Simulation summary

gas-phase negative ion formation via e⁻ + WOCl3 → WOCl2⁻ + Cl; B2GP-PLYP-D3(BJ)//ωB97X-D3(BJ) (remark: not checked against measurements); thermochemical threshold energy at 0 K 1.89 eV
gas-phase dissociative electron attachment e⁻ + BEtCl2 → BEtCl⁻ + Cl; r2SCAN-D4//ωB97X-D3(BJ) (remark: not checked against measurements); thermochemical threshold energy at 0 K 4.64 eV
the gas-phase dissociative electron attachment e⁻ + Bi(OtBu) → Bi⁻ + OtBu; r2SCAN-D4//ωB97X-D3(BJ) (remark: not checked against measurements); thermochemical threshold energy at 0 K 1.11 eV
electron-induced dipolar dissociation of gaseous La(NH2)2 into La(NH2)⁺ and NH2⁻; r2SCAN-D4//ωB97X-D3(BJ) (remark: not checked against measurements); thermochemical threshold energy at 0 K 8.38 eV
gas-phase dissociative ionization e⁻ + Se(NH2)(NEtMe) → Se(NH2) + NEtMe⁺ (rearranged) + 2 e⁻; B2GP-PLYP-D3(BJ)//ωB97X-D3(BJ) (remark: not checked against measurements); thermochemical threshold energy at 0 K 7.09 eV
the gas-phase ion-pair formation e⁻ + SO2Br → SO2⁺ + Br⁻ + e⁻; CCSD(T)//ωB97X-D3(BJ) (remark: not checked against measurements); thermochemical threshold energy at 0 K 8.94 eV
neutral F loss channel in DEA to gaseous CF3CH2OCF2CHF2 leaving CHF2CFOCH2CF3⁻ as a loosely bound complex, parent molecule: 1,1,2,2-tetrafluoroethyl 2,2,2-trifluoroethyl ether; PBE0-D3(BJ)//ωB97X-D3(BJ) (remark: not checked against measurements); thermochemical threshold energy at 0 K 1.96 eV
dissociative electron capture by gaseous WF5(NCO) to give WF4(NCO) + F⁻; r2SCAN-D4//ωB97X-D3(BJ) (remark: not checked against measurements); thermochemical threshold energy at 0 K 1.93 eV